Computed values

| Formula | Symmetry | Theory | Electronic density of states near the Fermi level (within about 0.4 eV) [states/eV per atom] | Spin polarisation near the Fermi level [%] | Largest atomic spin magnetic moment [μB] |
|---|---|---|---|---|---|
| URh₂B₂C | I4/mmm, tetragonal | PBEsol | 1.063 | 57.57 | 1.539 |